Simulation summary

With PET-OMAD-S+D3(BJ) (machine-learned potential), we obtain for Ga2SeS (space group R3m) an elastic stiffness constant C$_{44}$ of 15.26 GPa.